DFT results

formula, case, method, remark, "calculated average energy of the second-lowest in-gap majority-spin Mn d state, referenced to the valence band maximum [eV]", calculated bottom of the second-lowest majority-spin Mn d level in the gap (above the valence band edge) [eV], calculated top of the second-lowest majority-spin Mn d level in the gap (above the valence band edge) [eV], filling of the second-lowest in-gap Mn d level (majority spin) [%], share on Mn of the second-lowest majority-spin Mn d level in the gap [%]
beta-Ga₂O₃ (C2/m) containing 3.2×10²¹ manganese atoms per cubic centimeter in place of 8.33% of its gallium atoms, "neutral dopant in a periodic supercell, site coordinated by 6 O, undoped r2SCAN lattice parameters, Cs site symmetry, without SOC", r²SCAN, "not checked against measurements; another form is close in energy, and other methods may prefer it", 2.70, 2.49, 2.80, 0.0, 65
heavily Mn-doped 4H-SiC (P6_3mc) with 2.78% substitution on the Si sublattice (1.3×10²¹ cm⁻³), "r2SCAN cell dimensions of the dopant-free crystal, periodic neutral dopants, k site 4-fold coordinated by C, local point group 3m, spin-orbit effects excluded", r²SCAN, "not checked against measurements; another form is close in energy, and other methods may prefer it", 1.59, 1.51, 1.67, 0.0, 50